Computed values

near-interface trivalent silicon (two Si back bonds, one O back bond), SiO$_{2}$ on Si(001), 1.2 Å into the Si from interface 1, total charge +1, reaction: Si-H → H in one of that atom's back bonds / r²SCAN (remark: one path at one site in one model; the same calculation in HSE06 missed its lab check) / energy of the transition state relative to the neutral passivated site alone and a hole at the valence edge of Si: 2.12 eV / energy of the final state relative to the neutral passivated site alone and a hole at the valence edge of Si: 2.08 eV
Si dangling bond (three Si back bonds) near the interface of HfO$_{2}$/SiO$_{2}$/Si(001), 0.4 Å into the Si from interface 1, the upper (001) face of Si against SiO2, total charge +1, reaction: Si-H → bare Si + H in a nearby bond / HISS (remark: one path at one site in one model; the same calculation in HSE06 missed its lab check) / energy of the transition state relative to the neutral passivated site alone and a hole at the valence edge of Si: 2.36 eV